Ni2Pd2Au3In2 (#8) by MACE-MPA-0 (machine-learned potential) -> transverse acoustic velocity vT in polycrystalline form 1.566 km s⁻¹, θD from elastic constants 207.5 K
ordered Rb0.5K3.5HClBr2 (#8) by PET-OMat-S (machine-learned potential) -> transverse acoustic velocity vT in polycrystalline form 1.804 km s⁻¹, θD from elastic constants 184.4 K
Mn3Fe2Ge3 (#69) by GGA-PBEsol -> transverse acoustic velocity vT in polycrystalline form 3.536 km s⁻¹, θD from elastic constants 521.7 K
NaSr3PbB3N6 (#166) by GGA-PBEsol -> transverse acoustic velocity vT in polycrystalline form 2.961 km s⁻¹, θD from elastic constants 397.7 K